Calculated properties

According to the learned potential PET-MAD, at its own relaxed structure and not DFT's, K2Mo3Te3 (space group P-6m2) has a volume V after geometry optimisation with a machine-learned force field of 28.56 Å³/atom, a MLFF-predicted E_form after MLFF relaxation of -0.624 eV/atom and an energy relative to competing phases from a machine-learning potential at its own optimized geometries of 79 meV per atom.
At the r²SCAN level, Ba3Te2O9 (space group P63/mmc, no. 194) shows a crystal density of 6.27 g/cc, an energy above the convex hull of competing phases of -13 meV per atom and a cohesive energy per atom of 4.74 eV/atom.
According to r²SCAN, LiSc2O3 (space group Cmmm) has a lowest of the three principal plasma energies of 4.24 eV, a solar absorptance of a flat surface of 40 %, a LSPR quality factor −ε′/ε″ (λ = 633 nm) of 1.58, a reflectance R at λ = 633 nm of 56 %, a luminous transmittance in daylight (10 nm film) of 89 % and a polarization contrast in reflectance at 633 nm of 59 points.
At the r²SCAN level, MgAl2P2 (space group P63/mmc, no. 194) shows a crystal density of 2.39 g/cc, an energy above the convex hull of competing phases of 106 meV per atom and a cohesive energy per atom of 3.70 eV/atom.
According to r2SCAN+rVV10 with independent particles and HSE06's gap, where absorption reaches 1 per μm, Sr3InRhO6 (space group R-3c, no. 167) (remark: by direct transitions alone, 0.66 eV above the indirect gap) has an absorption onset (α = 1 μm⁻¹) of 4.02 eV.
According to GGA-PBEsol, Hf2S (space group P63/mmc) has an intrinsic (phonon-limited) resistivity along the easy transport direction at 300 K of 38.74 μΩ-cm, a resistivity anisotropy ρ_max/ρ_min of 1.14, a phonon-limited electrical resistivity at 77 K from the Ziman formula of 7.11 μΩ-cm, a relative temperature coefficient of the electron-phonon resistivity, d(ln ρ)/dT, at 300 K of 0.36 % per K, an electron momentum relaxation time at 300 K (Drude model) of 11.9 fs and a Drude plasma frequency ω_p from PBEsol of 3.12 eV.
At the Boltzmann equation in PET-MAD, on a structure that the potential relaxed and DFT didn't level, Nb3SbS6 (space group Cm) (temperature: 300) shows a κ_C/(κ_P + κ_C) at 300 K (phonon BTE, ML potential) of 2 %, a τ_4ph⁻¹/τ_tot⁻¹ for heat-carrying phonons at T = 300 K (machine-learned potential, Boltzmann equation) of 10 % and a phonon MFP at 50% of cumulative κ_L at 300 K from the Boltzmann transport equation with an MLIP of 37.1 nm.
At the r2SCAN+rVV10 level, Pt3HgTl2 (space group P6/mmm) shows an average volume per atom of 21.2 Å³/atom.